Simulation summary

When the (001) facet of InSeO₃F (space group #2) (film 6.5 angstroms in thickness) is calculated with WC, the EA is 3.47 eV. We ran r2SCAN on the (100) facet of ordered PbSe₀.₅Te₀.₅ (space group #31) (film 6.8 angstroms in thickness) and found that its EA is 3.98 eV.